LC-ωPBE-D3(BJ)/SMD//B3LYP-D4 gives H2SO4-promoted Si–N hydrolysis of the silicon nitride model cluster Si(NH2)2(OH)-NHSiH3 in water (3 additional explicit water molecules, 1 M preassociated etchant, associative pathway) (remark: this method missed its lab check) a Gibbs energy of the reactant complex relative to the separated reactants (25 °C) of -31.1 kJ/mol, a Gibbs energy of the first transition state relative to the separated reactants (Si-O forms, 25 °C) of -24.2 kJ/mol, a Gibbs energy of the first intermediate relative to the separated reactants (adduct, 25 °C) of -60.0 kJ/mol, a Gibbs energy of the second intermediate relative to the separated reactants (adduct, 25 °C) of -86.5 kJ/mol, a Gibbs energy of the third transition state relative to the separated reactants (H transfer, 25 °C) of -66.5 kJ/mol and a Gibbs energy of the third intermediate relative to the separated reactants (adduct, 25 °C) of -77.2 kJ/mol. DLPNO-CCSD(T)/CBS//B3LYP-D4 plus ωB97M-V/SMD solvation predicts that Si–H oxidation in Si(SiH3)2(OH)–H (Si cluster model) by H2O2(aq) (multistep oxidation in 1 M etchant with 3 extra explicit solvent waters) (remark: this method missed its lab check) has a Gibbs energy of the reactant complex relative to the separated reactants (25 °C) of 27.7 kJ/mol, a Gibbs energy of the first transition state relative to the separated reactants (Si-O forms and 3 H transfers, 25 °C) of 97.2 kJ/mol, a Gibbs energy of the intermediate relative to the separated reactants (adduct, 25 °C) of 36.2 kJ/mol, a Gibbs energy of the second transition state relative to the separated reactants (H-O forms, Si-H breaks, O-O breaks and 2 H transfers, 25 °C) of 126.4 kJ/mol and a Gibbs energy of the product complex relative to the separated reactants (25 °C) of -425.8 kJ/mol. r2SCAN-D4/SMD//B3LYP-D4 gives the aqueous cleavage of the Si-O bond of Si(OH)3-OH by acetic acid (plus 3 explicit H2O, etchant conc. 1 M, proceeding associatively) (remark: this method missed its lab check) a Gibbs energy of the reactant complex relative to the separated reactants (25 °C) of 11.7 kJ/mol, a Gibbs energy of the first transition state relative to the separated reactants (Si-O forms and H transfer, 25 °C) of 55.4 kJ/mol, a Gibbs energy of the first intermediate relative to the separated reactants (adduct, 25 °C) of 46.4 kJ/mol, a Gibbs energy of the second intermediate relative to the separated reactants (adduct, 25 °C) of 46.3 kJ/mol, a Gibbs energy of the second transition state relative to the separated reactants (Si-O breaks, 25 °C) of 60.7 kJ/mol and a Gibbs energy of the product complex relative to the separated reactants (25 °C) of 27.1 kJ/mol. LC-ωPBE-D3(BJ)/SMD//B3LYP-D4 gives the aqueous cleavage of the Si-O bond of Si(CH3)(OH)2-OSi(OH)3 (a cluster model of a low-k organosilicate) by water (helped by H3PO4) (3 further explicit waters, etchant at 1 mol/L, direct path with no adduct) (remark: this method missed its lab check) a Gibbs energy of the reactant complex relative to the separated reactants (25 °C) of 12.9 kJ/mol, a Gibbs energy of the transition state relative to the separated reactants (Si-O forms, Si-O breaks and 2 H transfers, 25 °C) of 84.2 kJ/mol and a Gibbs energy of the product complex relative to the separated reactants (25 °C) of 19.2 kJ/mol. ωB97M-V/C-PCM//B3LYP-D4 gives the aqueous cleavage of the Si-O bond of Si(OH)3-OAl(OH)3⁻ (a cluster model of a silicate of Al) by F⁻ (plus 3 explicit H2O, etchant conc. 1 M, proceeding associatively) (remark: this method missed its lab check; continuum solvation is poor at so high a charge; includes the metal's uptake of water; the metal may hold too few waters; forms with a further bridge, which can be much lower, were left out) a Gibbs energy of the reactant complex relative to the separated reactants (25 °C) of 11.5 kJ/mol, a Gibbs energy of the first transition state relative to the separated reactants (Si-F forms, 25 °C) of 57.6 kJ/mol, a Gibbs energy of the intermediate relative to the separated reactants (adduct, 25 °C) of 55.9 kJ/mol, a Gibbs energy of the second transition state relative to the separated reactants (Si-O breaks and 2 H transfers, 25 °C) of 90.3 kJ/mol and a Gibbs energy of the product complex relative to the separated reactants (25 °C) of 51.4 kJ/mol. LC-ωPBE-D3(BJ)/SMD//B3LYP-D4 gives Ge–H bond oxidation in Ge(GeH3)2(OH)-H (Ge cluster model) by aqueous HO2⁻ (3 extra explicit waters, c(etchant) = 1 mol/L, oxidation in one step) (remark: this method missed its lab check) a Gibbs energy of the reactant complex relative to the separated reactants (25 °C) of 12.3 kJ/mol, a Gibbs energy of the transition state relative to the separated reactants (Ge-O forms, H-O forms, Ge-H breaks, O-O breaks and 2 H transfers, 25 °C) of 152.5 kJ/mol and a Gibbs energy of the product complex relative to the separated reactants (25 °C) of -362.6 kJ/mol. PBE0-D3(BJ)/SMD//B3LYP-D4 predicts that the aqueous cleavage of the Si-O bond of Si(OH)2-O in the ring Si(OH)2O(SiH2O)2 (a cluster model of strained SiO2) by HF with H3O⁺ (3 additional explicit water molecules, 1 M preassociated etchant, associative pathway) (remark: this method missed its lab check) has a Gibbs energy of the reactant complex relative to the separated reactants (25 °C) of 24.4 kJ/mol, a Gibbs energy of the first transition state relative to the separated reactants (Si-F forms and H transfer, 25 °C) of 65.1 kJ/mol, a Gibbs energy of the first intermediate relative to the separated reactants (adduct, 25 °C) of 49.7 kJ/mol, a Gibbs energy of the second transition state relative to the separated reactants (H transfer, 25 °C) of 52.8 kJ/mol, a Gibbs energy of the second intermediate relative to the separated reactants (adduct, 25 °C) of 47.8 kJ/mol and a Gibbs energy of the product complex relative to the separated reactants (25 °C) of -4.3 kJ/mol. DLPNO-CCSD(T)/CBS//B3LYP-D4 plus ωB97M-V/SMD solvation predicts that aqueous-phase scission of the silicon–oxygen bond in Si(OH)2F-OSiH3 (a molecular model for SiO2) by HCl (reactants plus 3 explicit H2O, preformed etchant complex conc. 1 M, direct non-adduct route) (remark: this method missed its lab check) has a Gibbs energy of the reactant complex relative to the separated reactants (25 °C) of 15.6 kJ/mol, a Gibbs energy of the transition state relative to the separated reactants (Si-Cl forms, Si-O breaks and 2 H transfers, 25 °C) of 86.4 kJ/mol and a Gibbs energy of the product complex relative to the separated reactants (25 °C) of 56.5 kJ/mol. PBE0-D3(BJ)/SMD//B3LYP-D4 gives the aqueous cleavage of the Hf-O bond of Hf(OH)3-OZr(OH)3 (a cluster model of doped or mixed HfO2) by H2O2 (keeping its O-O bond) (3 additional explicit waters, etchant concentration 1 mol/L, via initial coordination of the entering group to the metal) (remark: this method missed its lab check; includes the metal's uptake of water; the metal may hold too few waters; forms with a further bridge, which can be much lower, were left out) a Gibbs energy of the reactant complex relative to the separated reactants (25 °C) of -29.9 kJ/mol, a Gibbs energy of the first transition state relative to the separated reactants (Hf-O forms, 25 °C) of -18.4 kJ/mol, a Gibbs energy of the first intermediate relative to the separated reactants (with the bond whole and a new group other than water on the metal, 25 °C) of -46.7 kJ/mol, a Gibbs energy of the second transition state relative to the separated reactants (H transfer, 25 °C) of -48.2 kJ/mol, a Gibbs energy of the second intermediate relative to the separated reactants (with the bond whole and a new group other than water on the metal, 25 °C) of -50.0 kJ/mol and a Gibbs energy of the third transition state relative to the separated reactants (Hf-O forms and 2 H transfers, 25 °C) of -39.3 kJ/mol. LC-ωPBE-D3(BJ)/SMD//B3LYP-D4 gives Si–N bond cleavage by F⁻ in the silicon nitride cluster model SiF3-N(SiH3)2 in aqueous solution (plus 3 explicit H2O, etchant conc. 1 M, proceeding associatively) (remark: this method missed its lab check) a Gibbs energy of the reactant complex relative to the separated reactants (25 °C) of 39.4 kJ/mol, a Gibbs energy of the first intermediate relative to the separated reactants (adduct, 25 °C) of -23.9 kJ/mol, a Gibbs energy of the second transition state relative to the separated reactants (Si-O forms, 25 °C) of 0.7 kJ/mol, a Gibbs energy of the second intermediate relative to the separated reactants (adduct, 25 °C) of -9.1 kJ/mol, a Gibbs energy of the third transition state relative to the separated reactants (3 H transfers, 25 °C) of 31.0 kJ/mol and a Gibbs energy of the third intermediate relative to the separated reactants (adduct, 25 °C) of -27.5 kJ/mol. r2SCAN-D4/SMD//B3LYP-D4 predicts that the aqueous cleavage of the Hf-O bond of Hf(OH)3-OAl(OH)2(H2O) (a cluster model of doped or mixed HfO2) by water (3 further explicit waters, in pure water, hydrolysis) (remark: this method missed its lab check; includes the metal's uptake of water; the metal may hold too few waters; forms with a further bridge, which can be much lower, were left out) has a Gibbs energy of the reactant complex relative to the separated reactants (25 °C) of -81.4 kJ/mol, a Gibbs energy of the transition state relative to the separated reactants (Hf-O breaks, 25 °C) of -27.4 kJ/mol and a Gibbs energy of the product complex relative to the separated reactants (25 °C) of -76.5 kJ/mol. r2SCAN-D4/SMD//B3LYP-D4 gives the aqueous cleavage of the Si-H bond of Si(SiH3)(NH2)(OH)-H (a cluster model of silicon with nitrogen) by OH⁻ (plus 3 explicit H2O, etchant conc. 1 M, proceeding associatively) (remark: this method missed its lab check) a Gibbs energy of the reactant complex relative to the separated reactants (25 °C) of -12.2 kJ/mol, a Gibbs energy of the first transition state relative to the separated reactants (Si-O forms and H transfer, 25 °C) of 35.5 kJ/mol, a Gibbs energy of the intermediate relative to the separated reactants (adduct, 25 °C) of 15.3 kJ/mol, a Gibbs energy of the second transition state relative to the separated reactants (Si-H breaks and 2 H transfers, 25 °C) of 26.4 kJ/mol and a Gibbs energy of the product complex relative to the separated reactants (25 °C) of -94.5 kJ/mol. ωB97M-V/C-PCM//B3LYP-D4 predicts that the aqueous cleavage of the Si-Si bond of SiF-Si across the dimer of a nine-atom cage cut from Si(100) and capped with H (a cluster model of silicon) by HF (plus 3 explicit H2O, etchant conc. 1 M, proceeding associatively) (remark: this method missed its lab check) has a Gibbs energy of the reactant complex relative to the separated reactants (25 °C) of 36.8 kJ/mol, a Gibbs energy of the first transition state relative to the separated reactants (Si-F forms and H transfer, 25 °C) of 62.0 kJ/mol, a Gibbs energy of the first intermediate relative to the separated reactants (adduct, 25 °C) of 59.2 kJ/mol, a Gibbs energy of the second transition state relative to the separated reactants (Si-Si breaks, 25 °C) of 84.1 kJ/mol, a Gibbs energy of the second intermediate relative to the separated reactants (with the bond broken and a new group on the center, 25 °C) of 73.1 kJ/mol and a Gibbs energy of the product complex relative to the separated reactants (25 °C) of -79.1 kJ/mol. ωB97M-V/C-PCM//B3LYP-D4 predicts that aqueous-phase scission of the silicon–oxygen bond in Si(OSiH3)(OH)2-OH (a molecular model for SiO2) by the F⁻ ion (plus 3 explicit H2O, etchant conc. 1 M, proceeding associatively) (remark: this method missed its lab check) has a Gibbs energy of the reactant complex relative to the separated reactants (25 °C) of 0.9 kJ/mol, a Gibbs energy of the first transition state relative to the separated reactants (Si-F forms, 25 °C) of 41.4 kJ/mol, a Gibbs energy of the intermediate relative to the separated reactants (adduct, 25 °C) of 17.0 kJ/mol, a Gibbs energy of the second transition state relative to the separated reactants (Si-O breaks and 2 H transfers, 25 °C) of 66.7 kJ/mol and a Gibbs energy of the product complex relative to the separated reactants (25 °C) of 20.0 kJ/mol. ωB97M-V/C-PCM//B3LYP-D4 gives the Si-N cleavage reaction in the SiN_x wet etch by aqueous H2SO4 (model cluster Si(OH)3-N(SiH3)2) (3 additional explicit water molecules, 1 M preassociated etchant, associative pathway) (remark: this method missed its lab check) a Gibbs energy of the reactant complex relative to the separated reactants (25 °C) of 6.3 kJ/mol, a Gibbs energy of the first transition state relative to the separated reactants (Si-O forms and H transfer, 25 °C) of 28.2 kJ/mol, a Gibbs energy of the intermediate relative to the separated reactants (adduct, 25 °C) of 24.4 kJ/mol, a Gibbs energy of the second transition state relative to the separated reactants (Si-N breaks, 25 °C) of 28.4 kJ/mol and a Gibbs energy of the product complex relative to the separated reactants (25 °C) of -0.8 kJ/mol. LC-ωPBE-D3(BJ)/SMD//B3LYP-D4 predicts that the oxidation of the Si–H bond in the SiGe cluster model Si(GeH3)2(OH)–H by H2O2 in aqueous solution (multistep oxidation in 1 M etchant with 3 extra explicit solvent waters) (remark: this method missed its lab check) has a Gibbs energy of the reactant complex relative to the separated reactants (25 °C) of 22.8 kJ/mol, a Gibbs energy of the intermediate relative to the separated reactants (adduct, 25 °C) of 91.1 kJ/mol, a Gibbs energy of the second transition state relative to the separated reactants (H-O forms, Si-H breaks, O-O breaks and H transfer, 25 °C) of 138.2 kJ/mol and a Gibbs energy of the product complex relative to the separated reactants (25 °C) of -421.5 kJ/mol. ωB97M-V/SMD//B3LYP-D4 gives wet-chemical oxidation of the Ge–Ge bond in the germanium model Ge(GeH3)2F-GeH3 with aqueous H2O2 as the oxidant (multistep oxidation in 1 M etchant with 3 extra explicit solvent waters) (remark: this method missed its lab check) a Gibbs energy of the reactant complex relative to the separated reactants (25 °C) of 27.5 kJ/mol, a Gibbs energy of the intermediate relative to the separated reactants (adduct, 25 °C) of 78.7 kJ/mol, a Gibbs energy of the second transition state relative to the separated reactants (Ge-O forms, Ge-Ge breaks and O-O breaks, 25 °C) of 133.7 kJ/mol and a Gibbs energy of the product complex relative to the separated reactants (25 °C) of -348.5 kJ/mol. r2SCAN-D4/SMD//B3LYP-D4 gives the aqueous cleavage of the Si-Si bond of SiH3-SiH3 (a cluster model of silicon) by HF with HCl (reactants plus 3 explicit H2O, preformed etchant complex conc. 1 M, direct non-adduct route) (remark: this method missed its lab check) a Gibbs energy of the reactant complex relative to the separated reactants (25 °C) of 32.0 kJ/mol, a Gibbs energy of the transition state relative to the separated reactants (Si-F forms, Si-Si breaks and 2 H transfers, 25 °C) of 114.3 kJ/mol and a Gibbs energy of the product complex relative to the separated reactants (25 °C) of -53.4 kJ/mol. DLPNO-CCSD(T)/CBS//B3LYP-D4 plus ωB97M-V/SMD solvation gives the aqueous oxidation of the Si-H bond of Si(SiH3)(NH2)(OH)-H (a cluster model of silicon with nitrogen) by HO2⁻ (3 further explicit waters, etchant at 1 mol/L, multistep oxidation) (remark: this method missed its lab check) a Gibbs energy of the reactant complex relative to the separated reactants (25 °C) of -4.0 kJ/mol, a Gibbs energy of the first transition state relative to the separated reactants (Si-O forms, 25 °C) of 22.1 kJ/mol, a Gibbs energy of the intermediate relative to the separated reactants (adduct, 25 °C) of 2.7 kJ/mol, a Gibbs energy of the second transition state relative to the separated reactants (H-O forms, Si-H breaks, O-O breaks and H transfer, 25 °C) of 36.9 kJ/mol and a Gibbs energy of the product complex relative to the separated reactants (25 °C) of -457.1 kJ/mol. ωB97M-V/C-PCM//B3LYP-D4 gives the aqueous cleavage of the Ga-O bond of Ga(OH)2(H2O)-OIn(OH)2(H2O) (a cluster model of an oxide of In, Ga, Zn or Sn, such as IGZO or ITO) by H2O2 (keeping its O-O bond) (3 additional explicit waters, etchant concentration 1 mol/L, via initial coordination of the entering group to the metal) (remark: this method missed its lab check; includes the metal's uptake of water; the metal may hold too few waters; forms with a further bridge, which can be much lower, were left out) a Gibbs energy of the reactant complex relative to the separated reactants (25 °C) of -47.0 kJ/mol, a Gibbs energy of the first transition state relative to the separated reactants (Ga-O forms and H transfer, 25 °C) of -20.5 kJ/mol, a Gibbs energy of the intermediate relative to the separated reactants (with the bond whole and a new group other than water on the metal, 25 °C) of -38.2 kJ/mol, a Gibbs energy of the second transition state relative to the separated reactants (Ga-O breaks, 25 °C) of -4.1 kJ/mol and a Gibbs energy of the product complex relative to the separated reactants (25 °C) of -24.9 kJ/mol. DLPNO-CCSD(T)/CBS//B3LYP-D4 plus ωB97M-V/SMD solvation predicts that Si nitride Si-N bond cleavage by HF2⁻ (Si(NH2)2F-NHSiH3 cluster, aqueous phase) (plus 2 explicit H2O, etchant conc. 1 M, proceeding associatively) (remark: this method missed its lab check) has a Gibbs energy of the reactant complex relative to the separated reactants (25 °C) of 24.0 kJ/mol, a Gibbs energy of the first transition state relative to the separated reactants (Si-F forms, 25 °C) of 50.4 kJ/mol, a Gibbs energy of the first intermediate relative to the separated reactants (adduct, 25 °C) of 12.5 kJ/mol, a Gibbs energy of the second transition state relative to the separated reactants (2 H transfers, 25 °C) of 14.4 kJ/mol, a Gibbs energy of the second intermediate relative to the separated reactants (adduct, 25 °C) of -30.6 kJ/mol and a Gibbs energy of the third transition state relative to the separated reactants (Si-F forms, 25 °C) of 30.4 kJ/mol. ωB97M-V/SMD//B3LYP-D4 gives the aqueous oxidation of the Si-Si bond of SiH2(OH)-SiH3 (a cluster model of silicon) by HO2⁻ (3 further explicit waters, etchant at 1 mol/L, multistep oxidation) (remark: this method missed its lab check) a Gibbs energy of the reactant complex relative to the separated reactants (25 °C) of -9.6 kJ/mol, a Gibbs energy of the first transition state relative to the separated reactants (Si-O forms, 25 °C) of 15.7 kJ/mol, a Gibbs energy of the intermediate relative to the separated reactants (adduct, 25 °C) of -4.6 kJ/mol, a Gibbs energy of the second transition state relative to the separated reactants (Si-O forms, Si-Si breaks, O-O breaks and H transfer, 25 °C) of 18.0 kJ/mol and a Gibbs energy of the product complex relative to the separated reactants (25 °C) of -544.7 kJ/mol. LC-ωPBE-D3(BJ)/SMD//B3LYP-D4 predicts that the cleavage of the Si–O bond in SiH3-OH by aqueous HF (plus 3 explicit H2O, etchant conc. 1 M, proceeding associatively) (remark: this method missed its lab check) has a Gibbs energy of the reactant complex relative to the separated reactants (25 °C) of 16.9 kJ/mol, a Gibbs energy of the first intermediate relative to the separated reactants (adduct, 25 °C) of 53.0 kJ/mol, a Gibbs energy of the second intermediate relative to the separated reactants (adduct, 25 °C) of 12.3 kJ/mol and a Gibbs energy of the product complex relative to the separated reactants (25 °C) of 10.9 kJ/mol. LC-ωPBE-D3(BJ)/SMD//B3LYP-D4 gives the aqueous WO2(OH)-OWO2OH + HF2⁻ reaction (W–O cleavage, WO3 cluster model) (3 additional explicit waters, etchant concentration 1 mol/L, via initial coordination of the entering group to the metal) (remark: this method missed its lab check; includes the metal's uptake of water; the metal may hold too few waters; forms with a further bridge, which can be much lower, were left out) a Gibbs energy of the reactant complex relative to the separated reactants (25 °C) of -40.7 kJ/mol, a Gibbs energy of the first intermediate relative to the separated reactants (with the bond whole and a new group other than water on the metal, 25 °C) of -41.3 kJ/mol, a Gibbs energy of the second transition state relative to the separated reactants (W-F forms and H transfer, 25 °C) of -31.4 kJ/mol, a Gibbs energy of the second intermediate relative to the separated reactants (with the bond whole and a new group other than water on the metal, 25 °C) of -77.2 kJ/mol and a Gibbs energy of the product complex relative to the separated reactants (25 °C) of -40.7 kJ/mol. PBE0-D3(BJ)/SMD//B3LYP-D4 predicts that the hydrolytic cleavage by liquid water of the Si–N bond in Si(OSiH3)2(NH2)-NHSiH3 (a molecular model of SiO_xN_y) (associative pathway in pure water, 3 extra explicit H2O) (remark: this method missed its lab check) has a Gibbs energy of the reactant complex relative to the separated reactants (25 °C) of 11.3 kJ/mol, a Gibbs energy of the first transition state relative to the separated reactants (Si-O forms and 3 H transfers, 25 °C) of 77.4 kJ/mol, a Gibbs energy of the first intermediate relative to the separated reactants (adduct, 25 °C) of -4.2 kJ/mol, a Gibbs energy of the second transition state relative to the separated reactants (2 H transfers, 25 °C) of 39.6 kJ/mol, a Gibbs energy of the second intermediate relative to the separated reactants (adduct, 25 °C) of 14.9 kJ/mol and a Gibbs energy of the product complex relative to the separated reactants (25 °C) of -31.6 kJ/mol. r2SCAN-D4/SMD//B3LYP-D4 gives the aqueous cleavage of the Si-As bond of SiH2(OH)-AsH2 (a cluster model of arsenic-doped silicon) by HF (plus 3 explicit H2O, etchant conc. 1 M, proceeding associatively) (remark: this method missed its lab check) a Gibbs energy of the reactant complex relative to the separated reactants (25 °C) of 20.3 kJ/mol, a Gibbs energy of the first transition state relative to the separated reactants (Si-F forms and 2 H transfers, 25 °C) of 48.3 kJ/mol, a Gibbs energy of the intermediate relative to the separated reactants (adduct, 25 °C) of 39.4 kJ/mol, a Gibbs energy of the second transition state relative to the separated reactants (Si-As breaks and 2 H transfers, 25 °C) of 44.1 kJ/mol and a Gibbs energy of the product complex relative to the separated reactants (25 °C) of -61.9 kJ/mol. DLPNO-CCSD(T)/CBS//B3LYP-D4 plus ωB97M-V/SMD solvation predicts that the aqueous Si(OH)3-CH2SiH3 + H2O reaction (Si–C cleavage, cluster model of SiC or SiCO) (1 further explicit water, in pure water, direct path with no adduct) (remark: this method missed its lab check) has a Gibbs energy of the reactant complex relative to the separated reactants (25 °C) of 15.5 kJ/mol, a Gibbs energy of the transition state relative to the separated reactants (Si-O forms, Si-C breaks and H transfer, 25 °C) of 204.4 kJ/mol and a Gibbs energy of the product complex relative to the separated reactants (25 °C) of -59.7 kJ/mol. ωB97M-V/SMD//B3LYP-D4 predicts that the aqueous cleavage of the Si-C bond of Si(OH)3-CH2SiH3 (a cluster model of SiC or SiCO) by F⁻ (no further explicit waters, etchant at 1 mol/L, associative path) (remark: this method missed its lab check; with so few waters the separated reactants lie too high, so the etchant seems too reactive) has a Gibbs energy of the reactant complex relative to the separated reactants (25 °C) of -33.6 kJ/mol, a Gibbs energy of the first transition state relative to the separated reactants (Si-F forms, 25 °C) of -11.6 kJ/mol, a Gibbs energy of the intermediate relative to the separated reactants (adduct, 25 °C) of -32.5 kJ/mol, a Gibbs energy of the second transition state relative to the separated reactants (Si-C breaks and H transfer, 25 °C) of 51.9 kJ/mol and a Gibbs energy of the product complex relative to the separated reactants (25 °C) of -107.9 kJ/mol. PBE0-D3(BJ)/SMD//B3LYP-D4 gives Ge–Ge bond rupture on HF2⁻ attack in aqueous medium (germanium represented by the cluster GeH(GeH3)F–GeH3) (plus 3 explicit H2O, etchant conc. 1 M, proceeding associatively) (remark: this method missed its lab check) a Gibbs energy of the reactant complex relative to the separated reactants (25 °C) of 32.2 kJ/mol, a Gibbs energy of the first intermediate relative to the separated reactants (adduct, 25 °C) of 28.7 kJ/mol, a Gibbs energy of the second intermediate relative to the separated reactants (with the bond broken and a new group on the center, 25 °C) of 131.3 kJ/mol, a Gibbs energy of the third transition state relative to the separated reactants (2 H transfers, 25 °C) of 141.3 kJ/mol and a Gibbs energy of the product complex relative to the separated reactants (25 °C) of 23.3 kJ/mol. DLPNO-CCSD(T)/CBS//B3LYP-D4 plus ωB97M-V/SMD solvation predicts that the aqueous SiH(OH)2-GeH3 + HF2⁻ reaction (Si–Ge cleavage, SiGe cluster model) (plus 3 explicit H2O, etchant conc. 1 M, proceeding associatively) (remark: this method missed its lab check) has a Gibbs energy of the reactant complex relative to the separated reactants (25 °C) of 13.7 kJ/mol, a Gibbs energy of the first transition state relative to the separated reactants (Si-F forms, 25 °C) of 53.5 kJ/mol, a Gibbs energy of the first intermediate relative to the separated reactants (adduct, 25 °C) of 25.3 kJ/mol, a Gibbs energy of the second transition state relative to the separated reactants (Si-Ge breaks, 25 °C) of 34.6 kJ/mol, a Gibbs energy of the second intermediate relative to the separated reactants (with the bond broken and a new group on the center, 25 °C) of 10.0 kJ/mol and a Gibbs energy of the third transition state relative to the separated reactants (3 H transfers, 25 °C) of 21.9 kJ/mol. LC-ωPBE-D3(BJ)/SMD//B3LYP-D4 predicts that the aqueous cleavage of the B-O bond of B(OH)2-OSi(OH)3 (a cluster model of borosilicate glass) by H2O2 (keeping its O-O bond) (plus 3 explicit H2O, etchant conc. 1 M, proceeding associatively) (remark: this method missed its lab check) has a Gibbs energy of the reactant complex relative to the separated reactants (25 °C) of 22.7 kJ/mol, a Gibbs energy of the first intermediate relative to the separated reactants (adduct, 25 °C) of 47.6 kJ/mol, a Gibbs energy of the second transition state relative to the separated reactants (H transfer, 25 °C) of 57.4 kJ/mol, a Gibbs energy of the second intermediate relative to the separated reactants (adduct, 25 °C) of 59.2 kJ/mol, a Gibbs energy of the third transition state relative to the separated reactants (B-O breaks, 25 °C) of 62.4 kJ/mol and a Gibbs energy of the product complex relative to the separated reactants (25 °C) of 29.8 kJ/mol. DLPNO-CCSD(T)/CBS//B3LYP-D4 plus ωB97M-V/SMD solvation predicts that the hydrolysis of the B–F bond in [B(OH)F2–F]⁻ by H2O in aqueous solution (3 further explicit waters, in pure water, dissociative path) (remark: this method missed its lab check) has a Gibbs energy of the reactant complex relative to the separated reactants (25 °C) of 17.6 kJ/mol, a Gibbs energy of the intermediate relative to the separated reactants (with the bond broken and nothing in its place, 25 °C) of 86.6 kJ/mol and a Gibbs energy of the product complex relative to the separated reactants (25 °C) of 44.0 kJ/mol.